DFT results

LDA run on polar orthorhombic (Pca21) Hf0.5Zr0.5O2 with Mg on 6.25% of the cation sites and compensating vacancies on 3.12% of the O sites, (111) film at +2% biaxial strain, one quasi-random Hf15Zr15Mg2O62 cell, uniform polarization reversal through the tetragonal structure (remark: not checked against measurements; the tetragonal structure is distorted) finished: ΔEsw (switching barrier) = 17.8 meV per formula unit, end-point energy difference of the switching path (final minus initial) at fixed dopant arrangement = -2.0 meV per formula unit, c-axis spontaneous polarization, half the polarization change on switching = 43.5 μC cm⁻²
HSE06 run on MgO (space group Fm-3m), Na on Mg's site next to Ti on Mg's site, in its lowest form at each charge (remark: not checked against measurements) finished: ΔV_rel (q = +1, EF = EV) = 5.4 Å³, defect relaxation volume in charge state +1 at EF = E_CBM = 15.8 Å³, lowest (most negative or least positive) strain derivative of the formation energy among defect orientations, (001) biaxial tension, charge state +1, Fermi level at the valence band maximum = -82 meV/%, maximum dE_f/dε over defect orientations for biaxial tensile strain in the (001) plane, q = +1, EF at the VBM = -68 meV/%, dE_f/dε for uniaxial stress ∥ [110] (ε > 0 in tension, q = +1, EF = E_VBM, min. over orientations) = -44 meV/%, maximum strain derivative of the defect formation energy over orientations, uniaxial tension along [110], charge state +1, Fermi level at the VBM = -21 meV/%
r2SCAN on HSE06 geometries run on 4H-SiC (space group P6₃mc, #186), Cl_C-B_C associate, 4H polytype, charge -1, spin 1/2, on the hexagonal site of C and the quasi-cubic site of C, about C1 symmetry, nucleus: Si with 3 C at 1.83 to 1.84 Å, 1 Cl at 2.45 Å and 3 Si at 2.64 to 2.65 Å, with the most spin finished: spin density integrated over the atom's Voronoi cell = 0.323 electrons
LAK with a full core hole on r2SCAN geometries run on amorphous gallium-zinc oxide (1:1 Ga:Zn), O atom (neighbours Ga at 1.80 Å (which has 4 O), Ga at 1.84 Å (4 O), Zn at 1.96 Å (4 O)), quenched sample no. 5, free of defects, convolved with a 1 eV broadening function, energies calibrated on the observed peak of ZnO (remark: not checked against measurements; a learned potential made the glass) finished: cross section at the 1st of 2 maxima in the O K-edge NEXAFS spectrum = 1.14 Mb, σ_peak (O K-edge, 2nd of 2 peaks) = 0.70 Mb
LDA run on perovskite-structured CaTiO₃ with 1 vacancy on the Ca sublattice and 1 on the O sublattice per 8 f.u., unstressed, most stable arrangement identified, Pm space group, pseudo-cubic notation with a ≤ b ≤ c (remark: the same calculation in r2SCAN+rVV10 missed its lab check; the perovskite cell's tilts and polarity may come from its cation order; functionals give different space groups; the cell is polar, so this may be a frozen ferroelectric's response) finished: soft-mode dielectric strength normalised to the sum over all polar phonons (E ∥ b) = 0.19
r2SCAN+rVV10//rev-vdW-DF2 run on adlayer of EtCp on Al/Ru-terminated RuAl(110), lateral cell area: 1.01 nm² (remark: not checked against measurements; the slab's lower magnetic state isn't used) finished: mean reaction energy per adsorbate for forming the adlayer from CH₄(g) and H₂(g), at 1.0 nm⁻² = 5.86 eV, mean reaction energy per adsorbate for forming the adlayer from CH₄(g) and H₂(g), at 2.0 nm⁻² = 6.05 eV, mean reaction energy per adsorbate for forming the adlayer from CH₄(g) and H₂(g), at 3.0 nm⁻² = 6.30 eV, mean reaction energy per adsorbate for forming the adlayer from CH₄(g) and H₂(g), at 3.9 nm⁻² = 6.46 eV
r2SCAN+rVV10//rev-vdW-DF2 run on reaction Sc(Me-amd)Cp2(g) + 5/2 [AlI3]2(g) + 6 H2(g) → Al3Sc(s) + 2 AlCp(g) + CH3NCCH2(g) + HCN(g) + 15 HI(g), Me-amd: N,N'-dimethylacetamidinate (remark: this method missed its lab check, putting depositions too far uphill) finished: electronic energy change of the reaction, ΔE = 25.53 eV, free energy change of the reaction at 200 °C, 1 bar of each gas = 17.67 eV, free energy change of the reaction at 300 °C, 1 bar of each gas = 16.25 eV, free energy change of the reaction at 400 °C, 1 bar of each gas = 14.86 eV
RPBE//rev-vdW-DF2 run on reaction CH3OH* → CH3* + OH* on Ru(0001) precovered with 1.3 cod per nm², 1.59 nm² cell, cod: 1,5-cyclooctadiene finished: activation energy from the adsorbed reactant = 1.60 eV, Ea,rev (from separately adsorbed products) = 1.97 eV, apparent activation energy relative to the gas-phase reactant = 1.63 eV
PBEsol run on diffusion of the pair of substitutional Ta and a vacancy on Ni sites in bulk CsCl-type NiAl (remark: not checked against measurements) finished: E_mig = 2.62 eV
harmonic transition-state theory on RPBE//rev-vdW-DF2 run on reaction MoH2Cp2* → MoH2(cyclo[CCHCHCHCH])(Cp)* + H* on Mo/Si-terminated tetragonal MoSi2(110) finished: 200 °C forward rate constant, log10(k/s⁻¹) = 7.7, 300 °C forward rate constant, log10(k/s⁻¹) = 8.6, 400 °C forward rate constant, log10(k/s⁻¹) = 9.2, log₁₀ of the surface reaction probability per collision from the gas phase at 300 °C = -1.7
PBE0-D3(BJ)//ωB97X-D3(BJ) run on the gas-phase dissociative ionization e⁻ + Co(CO)(NO)(PMe3) → Co(CO)(NO)⁺ + PMe3 + 2 e⁻ (remark: not checked against measurements) finished: thermochemical onset at 0 K = 9.12 eV
transition-state theory on HSE06-D3(BJ)//r2SCAN+rVV10 run on Ge(111) with one H on each top Ge atom, etch step (*Ge)3GeBr + HCl(g) → (*Ge)2GeBrCl + *GeH (HCl breaking the Ge-Ge back bond), A = 1.25 nm² per surface cell (remark: r2SCAN+rVV10 missed its lab check on barriers) finished: log10 r (r in s⁻¹ per free site) from the gas phase at 1 Torr, 25 °C = -29.4, log10 r (r in s⁻¹ per free site) from the gas phase at 1 Torr, 250 °C = -15.6, log10 r (r in s⁻¹ per free site) from the gas phase at 1 Torr, 600 °C = -8.0, log10 of the rate coefficient in s⁻¹ for crossing the activation barrier from the adsorbed state, 25 °C = -24.2, log10 of the rate coefficient in s⁻¹ for crossing the activation barrier from the adsorbed state, 250 °C = -8.7, log10 of the rate coefficient in s⁻¹ for crossing the activation barrier from the adsorbed state, 600 °C = -0.5
TASK on r2SCAN+rVV10 geometries run on wurtzite Al₀.₆₇Sc₀.₃₃N(0001) film sandwiched between two Mo(110) electrodes under short-circuit boundary conditions, 8 cation planes thick, ordered alloy with zigzag chains of the rarer cation, at -2% biaxial strain, bcc Mo strained to fit the film, abrupt single-domain model (remark: not checked against measurements; the electrode is strained by up to 6.3%) finished: out-of-plane electric field Ez inside the film (negative if antiparallel to P) = 3.9 MV/cm
ωB97M-V//ωB97X-D3(BJ) run on intermediate of the gas-phase ligand exchange Sc(MeCp)3 + Al(CH3)3 → Sc(MeCp)2(CH3) + Al(MeCp)(CH3)2, on the singlet surface, new bonds made with the old ones still present (remark: not checked against measurements) finished: enthalpy change from the free reactants at 298 K = -47.0 kJ mol⁻¹
r2SCAN run on an O vacancy with added 2 H near the interface of amorphous La2O3 on amorphous SiO2, 1.6 Å into the amorphous SiO2 from interface 1 (remark: one site in one model; the defect moves or rebonds away from this site; the passivant doesn't stay bonded at the defect; an unsure charge correction; its depth differs with its charge; not checked against measurements) finished: binding energy against dissociation into 2 free H atoms (positive = bound), at EF = EV of amorphous La₂O₃ = 9.76 eV, passivation energy gain relative to 2 free H atoms (positive = bound), for a midgap Fermi level in a-La₂O₃ = 6.03 eV
dielectric-dependent r2SCAN hybrid on r2SCAN geometries run on InP (space group F-43m), interstitial Be at the P core of the 30° Shockley partial, Burgers vector 1/6⟨112⟩, line along ⟨110⟩, glide plane (111), core structure: glide set, with its core atoms paired along the line, one defect per 16.7 Å of line (remark: the same calculation in r2SCAN missed its lab check in Si) finished: segregation energy from the bulk (charge state +2) to the dislocation core (charge state 0), Fermi level at mid-gap, sign chosen so that positive means attraction = 1.79 eV
B2GP-PLYP-D3(BJ)//ωB97X-D3(BJ) run on the gas-phase dissociative electron attachment e⁻ + Y(NEtMe)2(OH) → Y(NEtMe)(OH) + NEtMe⁻ (remark: not checked against measurements) finished: thermochemical onset at 0 K = 2.97 eV
r2SCAN on HSE06 geometries run on monoclinic ZrO₂, vanadium on the zirconium site, charge 0, spin 1/2, about C1 symmetry, nucleus: O with 3 Zr at 2.07 to 2.17 Å, 2.69 Å from the atom with the most spin finished: ¹⁷O quadrupole coupling constant = 1.57 MHz, spin density integrated over the atom's Voronoi cell = 0.006 electrons
HSE06 run on interstitial F in amorphous In-Zn-O with an In/Zn atomic ratio of 1/2, site mean (remark: a learned potential made the glass; not checked against measurements; a lower hop is often missed; one hop doesn't show how mobile it is) finished: minimum Ea for a single F hop (q = -1) = 0.98 eV
r2SCAN run on amorphous InGaZnO_x (In/Ga/Zn molar ratio 1/2/1), O atom (bonded to 1 In, 1 Ga and 1 Zn; 3.61 Å from the defect) at interstitial H (charge -1; as a hydroxyl; nearest metals Ga at 2.2 Å, Zn at 2.4 Å, Zn at 2.5 Å, Ga at 2.5 Å and Zn at 2.6 Å) (remark: such values missed their lab check; a learned potential made the glass; metals trap two of the electrons, and in HSE06 such forms are almost never as stable as charge +1; includes a lasting rearrangement of the glass) finished: nuclear quadrupole coupling constant C_Q of ¹⁷O = 5.48 MHz, EFG asymmetry parameter η = 0.18
DD-r2SCAN run on c-In₂O₃, Oᵢ-Hᵢ associate, net magnetization 1 μB (q = +2), 0 μB (q = +1), metastable geometry for q = +2 (remark: the pair isn't bound at some charges; such barriers missed their lab check, and real ones can be far lower) finished: classical electron trapping barrier from configuration-coordinate potential energy curves, defect charge +2 before capture = 0.31 eV
ωB97M-V//ωB97X-D3(BJ) run on reactant complex of the gas-phase oxidative addition Ru(chd)(CO)2 + HBr → RuH(chd)Br(CO)2, singlet; chd: 1,3-cyclohexadiene (remark: not checked against measurements) finished: enthalpy change from the free reactants at 298 K = -50.0 kJ mol⁻¹
r2SCAN+rVV10 run on one S atom on free-standing graphene with a four-atom hole (one C and its three neighbours), activated complex for permeation (remark: bonds of the sheet break open) finished: total magnetic moment μ_tot (spin contribution) = 0.00 Bohr magnetons
RPBE run on Rh(111)-supported Pd3 cluster, best structure from the search, no reaction with the substrate (remark: the same calculation in r2SCAN+rVV10 missed its lab check) finished: cluster binding energy per atom vs. separated adatoms on the surface (positive = bound) = 0.18 eV, detachment energy of one atom to an isolated adatom = 0.35 eV, binding energy per atom relative to free atoms (positive = bound) = 2.87 eV
PBEsol on rescaled r2SCAN geometries run on Al (space group Fm-3m, #225), W_Al-N_i pair, cell with 108 lattice sites, defect–defect distance 4.29 Å, 1 bridging host atom, N 4-fold coordinated to Al (remark: not checked against measurements; the interaction reaches far, so further shells and periodic images may matter; may not be converged with the k-mesh) finished: E_bind (> 0 attractive, < 0 repulsive) = 0.106 eV
r2SCAN+rVV10 run on unsupported (101) thin film of I41/amd anatase TiO₂ with a thickness of 6 metal-atom layers, 2×1, no adsorbates, 2 Y_Ti + 1 V_O / 39 Å², dopants in the outermost cation layer (remark: not checked against measurements) finished: average bond-vector distortion on doping, cation layer 1 counted from the dopant side = 0.86 Å, average bond-vector distortion on doping, cation layer 2 counted from the dopant side = 0.16 Å, average bond-vector distortion on doping, cation layer 3 counted from the dopant side = 0.06 Å, average bond-vector distortion on doping, cation layer 4 counted from the dopant side = 0.03 Å, average bond-vector distortion on doping, cation layer 5 counted from the dopant side = 0.01 Å, average bond-vector distortion on doping, cation layer 6 counted from the dopant side = 0.01 Å
r2SCAN ΔSCF on r2SCAN+rVV10 geometries run on clean W(110), C atom (bonded to H and 2 C, and to W of the surface; one of 3 alike) of intact adsorbed aniline, adsorbed at an areal density of 0.88/nm² (remark: not checked against measurements) finished: core-level C 1s binding-energy shift (relative to C bonded to H and 2 C in gaseous aniline, a mean over 3 such atoms, after adding the adsorbate-free surface's work function) = -0.71 eV, initial-state part of the C 1s shift (relative to C bonded to H and 2 C in gaseous aniline, a mean over 3 such atoms, after adding the adsorbate-free surface's work function) = 1.91 eV, final-state (screening) part of the C 1s shift (relative to C bonded to H and 2 C in gaseous aniline, a mean over 3 such atoms, after adding the adsorbate-free surface's work function) = -2.62 eV
RPBE//rev-vdW-DF2 run on SiH₃SiHSiH₃ on the Si-terminated CoSi₂(111) surface bearing 0.7 1,4-diisopropyl-1,4-diazabutadiene ligands per nm², 1.49 nm² cell, iPr-dad: 1,4-diisopropyl-1,4-diazabutadiene (remark: the same calculation in rev-vdW-DF2 missed its lab check on clean surfaces; a pose with a barely broken bond is lower; an adsorbed state may be short-lived) finished: formation energy referenced to gas-phase SiH₄ and H₂ = -0.08 eV
HSE06 run on O interstitial defect in the vicinity of the orthorhombic Hf₀.₅Zr₀.₅O₂(100)/a-SiO₂ interface, d = 1.0 Å from interface 2 into a-SiO₂, bonding: 1 O (q = +2), 1 Hf + 1 Si (q = -2) (remark: one site in one model) finished: integrated spin density in charge state 0 = 0.00 Bohr magnetons, nearest-neighbour distance of the O atom (O–O), q = 0 = 1.417 Å, IAO partial charge on O (charge state 0) = -0.38 e
r2SCAN run on amorphous indium-gallium oxide (1:1 In:Ga), O atom (bonded to 2 In and 1 Ga; 3.18 Å from the defect) at an O vacancy (charge +2; the missing O was bonded to 1 In and 2 Ga; nearest metals Ga at 1.8 Å, Ga at 2.3 Å, In at 2.5 Å, In at 3.1 Å and In at 3.4 Å) (remark: not checked against measurements; a learned potential made the glass; without the cell's charged background, about 0.2 eV higher per unit of positive charge; with the core hole its sign may differ) finished: initial-state contribution to the O 1s binding energy shift from the average over O atoms in the defect-free film = -0.43 eV, O 1s binding energy shift in the initial-state approximation, relative to the same atom without the defect = -0.14 eV
r2SCAN run on Ir (space group Fm-3m), cleavage through a sheet of V on Ir sites in the (111) plane, 3.91 V per nm² or 1 per 4 primitive cells of the plane, neutral cell, cut between atomic planes 2.22 Å apart (remark: this method missed its lab check) finished: E_seg per V atom (bulk → relaxed cleavage surface, negative values weaken cohesion) = 0.55 eV, relative change in relaxed work of separation with respect to the pure crystal = 6.8 %
r2SCAN+rVV10 run on α-cristobalite SiO2(101) with 4.9 single silanols per nm², band of the antisymmetric N-C stretch of CH3 bonded to N (the higher in wavenumber of 2 such; 2 modes per cell) at the reacting site after the step O-H* + HfCp(NMe2)3 → O-Hf(NMe2)3* + CpH, 1.6 nm² cell (remark: the product may have lower forms) finished: avg. bond length (stretching bonds) = 1.450 Å, longitudinal interatomic force constant (Cartesian IFC) of the bond = 20.4 eV/Å²